r2SCAN predicts that orthorhombic Ga2AlP3 (space group Imm2) (at p = 8 GPa) has a calculated smallest valence-to-conduction band gap at the same k-point of 2.171 eV.
HSE06@PBE predicts that HgZn3Te4 (space group P3m1) has a calculated smallest valence-to-conduction band gap at the same k-point of 1.000 eV.
HSE06@PBE predicts that rhombohedral ordered Zn0.5Hg0.5S0.5Se0.5 (space group R3m) (under uniaxial strain of -1% in the [11-20] direction) has a calculated smallest valence-to-conduction band gap at the same k-point of 1.201 eV.
HSE06@PBE predicts that monoclinic Zn3Sb2S2Cl8 (space group C2/m) has a calculated smallest valence-to-conduction band gap at the same k-point of 3.784 eV.
PBEsol gives cubic perovskite CaCsF3 (+3.38% [110]/[001] shear strain) a calculated smallest valence-to-conduction band gap at the same k-point of 7.022 eV.
HSEsol gives trigonal InCu2ScO4 (space group P-3m1) a calculated smallest valence-to-conduction band gap at the same k-point of 2.801 eV.
PBEsol predicts that Mg3CdS4 (space group P-43m) has a calculated smallest valence-to-conduction band gap at the same k-point of 2.619 eV.
PBEsol+D3 gives Al3SbAs2 (space group P3m1) (-4.5% biaxial strain in the (0001) plane, other dimensions held) (remark: doubtful: the gap is so narrow that the bands may be crossed or inverted) a calculated smallest valence-to-conduction band gap at the same k-point of 0.992 eV.
PBEsol predicts that perovskite NaSbO3 (space group Pnma) has a calculated smallest valence-to-conduction band gap at the same k-point of 1.452 eV. Experiment gives NaSbO3 (ilmenite, R-3) a band gap of 3.6 eV.
PBE+D3 gives rhombohedral ordered Sn0.125Si0.875C (space group R3m) a calculated smallest valence-to-conduction band gap at the same k-point of 2.208 eV.
GW (G0W0@PBE) gives wurtzite ZnO (space group P63mc) a calculated smallest valence-to-conduction band gap at the same k-point of 1.930 eV. When it is measured, the band gap is 3.2 eV (bulk).
r2SCAN gives orthorhombic VBiSe4 (space group Cmcm) a calculated smallest valence-to-conduction band gap at the same k-point of 0.740 eV.
HSE06@PBE predicts that hexagonal MgNaAs (space group P63/mmc) has a calculated smallest valence-to-conduction band gap at the same k-point of 1.062 eV.
HSE06@PBE gives monoclinic NbLuP2I2 (space group Pm) ((100) in-plane biaxial strain of +1.5%) a calculated smallest valence-to-conduction band gap at the same k-point of 1.960 eV.
PBE+D3(BJ) gives trigonal ordered SnS0.5Se1.5 (space group P3m1) ((0001) in-plane biaxial strain of -1.5%) a calculated smallest valence-to-conduction band gap at the same k-point of 0.882 eV.
HSE06@PBE predicts that ReO3-type AlF3 ((111) in-plane biaxial strain of +1.5%) has a calculated smallest valence-to-conduction band gap at the same k-point of 10.55 eV. As measured, unstrained AlF3 (R-3c) has a band gap of 11.0 eV (approximate value).